First-principles data

When 1L PtS2/Ca2N is calculated with r2SCAN+rVV10 with HSE06 band edges (remark: the sheet didn't stay whole; this method failed a lab check: a barrier's change between two contacts, against spectra), the electron barrier is 0.936 eV and the hole barrier is 1.71 eV.
We ran r2SCAN with HSE06 band edges on Au on BAs(001) (remark: this method failed a lab check: a barrier's change between two contacts on one III–V crystal; this method failed a lab check: a barrier's change between two nitrides or other such compounds on Si or Ge) and found that its electron barrier is 1.21 eV and its hole barrier is 0.549 eV.
We ran r2SCAN+rVV10 with HSE06 band edges on 1L α-In2Se3 (octahedral In down)/Mg(10-10) (remark: the sheet didn't stay whole; this method failed a lab check: a barrier's change between two contacts, against spectra) and found that its electron barrier is 0.0219 eV and its hole barrier is 1.52 eV.
When WSe2(0001) covered by Ni3Ge(111) is calculated with r2SCAN+rVV10 with HSE06 band edges (remark: this method failed a lab check: a barrier's change between two metals on one substrate), the electron barrier is 0.577 eV and the hole barrier is 0.839 eV.